Calculated properties

compound & symmetry & functional & remark & result \\
\hline
Ag₂H₆P₂IBr & No. 6 & GGA-PBEsol & - & transverse elastic wave velocity in the polycrystal 1.042 km/s; θD from the mean sound velocity 134.2 K \\
Ba₄AsSe₂I & No. 10 & GGA-PBEsol & doubtful: the gap is so narrow that the bands may be inverted & reciprocal of the direction-averaged inverse hole effective mass 0.379 m₀ \\
BaZnOTe & P3m1 & r²SCAN & - & lowest Γ-point phonon frequency excluding acoustic modes (imaginary reported as negative) 68.62 cm⁻¹; orientation-averaged phonon thermal conductivity at 300 K 3.511 W m⁻¹ K⁻¹; 300 K lattice thermal conductivity (LTC) transverse to the c axis 4.082 W m⁻¹ K⁻¹; κL,c(300 K) 2.369 W m⁻¹ K⁻¹; average lattice thermal conductivity of the isotopically pure crystal at 300 K 3.545 W m⁻¹ K⁻¹ \\
RbCd₂BO₃Br₂ & No. 155 & r²SCAN & - & lowest Γ-point phonon frequency excluding acoustic modes (imaginary reported as negative) 21.60 cm⁻¹; average high-frequency dielectric constant 2.535; static refractive index n(0) averaged over directions 1.592 \\